First-principles data

AgCuIn4 [I422]; MACE-MPA-0 (machine-learned potential) (remark: without LO-TO splitting); highest Γ-point phonon frequency: 160 cm⁻¹
orthorhombic Pt3CoSi8 [No. 47]; MACE-MPA-0 (machine-learned potential) (remark: without LO-TO splitting); highest Γ-point phonon frequency: 343 cm⁻¹
cubic BiCaLi [No. 216]; DFT-r2SCAN (remark: without LO-TO splitting); highest Γ-point phonon frequency: 232 cm⁻¹
ScIn2GaO6 [R3]; SevenNet-l3i5+D3(BJ) (machine-learned potential) (remark: without LO-TO splitting); highest Γ-point phonon frequency: 615 cm⁻¹
rhombohedral NiRuSi4 [No. 166]; MACE-MPA-0 (machine-learned potential) (remark: without LO-TO splitting); highest Γ-point phonon frequency: 348 cm⁻¹
trigonal ordered Ge0.625Si0.375 [No. 156], +1.5% biaxial strain in the (0001) plane, other dimensions held; GFN1-xTB (tight binding) (remark: without LO-TO splitting); highest Γ-point phonon frequency: 310 cm⁻¹
orthorhombic AlGa4In2Sb7 [No. 44]; PET-OMat-S+D3(BJ) (machine-learned potential) (remark: without LO-TO splitting); highest Γ-point phonon frequency: 325 cm⁻¹
hexagonal close-packed ruthenium; rev-vdW-DF2 (remark: without LO-TO splitting); highest Γ-point phonon frequency: 261 cm⁻¹